Computed values

compound; symmetry; system; theory; remark; result
rhombohedral NbSeTe; R3m; two-dimensional crystal, number of layers: 2; LDA; doubtful; work function 5.48 eV
monoclinic Fe₂Pt₂Ni₅(001) slab; C2/m; d_slab = 12.5 Å; HSE06; doubtful: it includes the strain energy of another functional's geometry; surface energy 1.51 J/m²
trigonal WTiSi₃C₅; P3m1; neutral C-site vacancy (next to 3 Si and 1 W), periodic cell with 40 atoms; r²SCAN; -; "mean outward shift of the defect site's first shell of neighbours -0.133 Å; largest shift of a host atom 0.368 Å"
rhombohedral Ga₃B₂NP₄(11-20) slab; R3m; d_slab = 3.4 Å; HSE06; -; calculated smallest direct gap 2.656 eV
tetragonal Nb₂Ru(001) slab; I4/mmm; d_slab = 4.8 Å; r²SCAN; -; work function 3.59 eV
tetragonal BaAl₂Ge₂(101) slab; I4/mmm; d_slab = 4.0 Å; r²SCAN; -; electron affinity 4.18 eV
tetragonal Ir₄Pt₅; I4/mmm; neutral Pt-site vacancy (next to 6 Ir and 6 Pt), 27-atom simulation cell, Ir-rich chemical potentials; PET-MAD-S 1.6 (machine-learned potential); -; formation energy 1.15 eV
monoclinic Sc₃Ni₈Sn; Cm; neutral antisite Sc on the Ni sublattice (site 2 of 4), periodic cell with 36 atoms; r²SCAN; -; "mean outward shift of the defect site's first shell of neighbours 0.052 Å; largest shift of a host atom 0.137 Å"
orthorhombic Zr₄IrPt₃Ga₂Al₂; Imm2; -; r²SCAN; doubtful: the cell and its end members may not have kept one structure; energy of mixing from Zr2Pt2GaAl and Zr2Ir2GaAl in the P-6m2 structure -0.535 meV/atom
orthorhombic Ni₆Co₃Cu₂Al; Immm; -; MACE-MPA-0 (machine-learned potential); -; bulk modulus 182 GPa
Ti8In; I4/mmm; (100) surface, 8.9 Å film; r²SCAN; -; "mean distance to the nearest neighbour 2.820 Å; distance between the film's outermost nuclei 7.198 Å; shortest distance between two atoms 2.763 Å"
tetragonal La₂Y₂Ge₂O(100) slab; I4/mmm; d_slab = 4.5 Å; HISS; -; work function 2.95 eV